First-principles data

Crystal; Space group; Theory; Calculated band-gap energy [eV]
BaNb7O9; P4/mmm, #123; r²SCAN; 0.00
Cu2InGaO4; P-3m1, #164; HSE06; 1.88